Calculated properties

Q: What does v2-sregTM give for Ta$_5$Nb$_2$ in I4/mmm, no. 139?
A: The density of states N(E) averaged over approximately E$_F$ ± 0.2 eV is 1.376 states/eV per atom.